DFT results

r2SCAN meta-GGA predicts that a MgNi2Si2(113) slab in #63 (spin polarization neglected) has a work function φ of 4.32 eV.
HSEsol gives Cs2GeTe4 in #14 a volume of 42.7 Å³ per atom.
r2SCAN meta-GGA gives Hf2Be3 in #63 a volume of 14.0 Å³ per atom.
r2SCAN meta-GGA gives BaCa2Ti2O7 in #139 a volume of 12.6 Å³ per atom.
G0W0 with the Wannier-Mott model (from r²SCAN) predicts that ordered Sn0.5Ge0.5O2 in #113 (remark: with the binding by the Wannier-Mott model) has a theoretical optical energy gap from BSE on top of G0W0 of 3.39 eV and a lowest direct exciton energy (G0W0+BSE) of 3.39 eV.
r2SCAN meta-GGA predicts that Cs2TiS3 in #63 has a volume of 31.5 Å³ per atom.
Experimentally, MnMoO4 (C2/m) has a formation enthalpy of -1192 kJ/mol (298 K). HSE06 hybrid DFT predicts that wolframite-type manganese(II) molybdate in #13 has an E_f of -2.00 eV atom⁻¹.
r2SCAN meta-GGA predicts that the (0001) surface of SrZn(CO3)2 in R-3 has a specific surface energy of 0.66 J/m^2.